Computed values

Formula  System  Theory  Remark  Result
O_i in a-In-Ga-O (In:Ga = 1:2)  at a site where it rests at charge 0 as a peroxide ion, with O bonded to Ga at 1.90 Å, Ga at 1.97 Å, and O bonded to In at 2.15 Å, In at 2.26 Å  HSE06  a learned potential made the glass; not checked against measurements, and a related check on crystals missed; a single hole may be bound too weakly; one site in one model  effective correlation energy U -0.71 eV
interstitial O in amorphous In-Ga-Zn oxide (In:Ga:Zn = 4:1:1)  at a site where it rests at charge 0 as a peroxide ion, with O bonded to Zn at 2.01 Å, In at 2.21 Å, In at 2.65 Å, and O bonded to In at 2.20 Å, In at 2.26 Å  HSE06 (relaxed in HSE06)  a learned potential made the glass; not checked against measurements, and a related check on crystals missed; one site in one model; includes a lasting rearrangement of the glass  effective correlation energy U -0.88 eV
O-site N dopant in amorphous InGaZnO (In/Ga/Zn = 5/1/6)  at an O site originally bonded to Ga at 1.82 Å, In at 2.15 Å, In at 2.16 Å  DD-PBE0  a learned potential made the glass; not checked against measurements, and a related check on crystals missed; a single hole may be bound too weakly; one site in one model; may include the glass's own relaxation  effective correlation energy U -0.09 eV
vacant O site near the boundary between non-crystalline Al2O3 and non-crystalline InGa3Zn2O8  0.3 Å into the amorphous InGa3Zn2O8 from interface 1, at a site bonded to 1 Al + 1 Ga + 1 Zn  r2SCAN  one site in one model; includes a wider rearrangement of the stack; not converged with the cell's size; a lower structure may be missing; the same calculation in HSE06 missed its lab check  effective correlation energy U (charge +1) -0.95 eV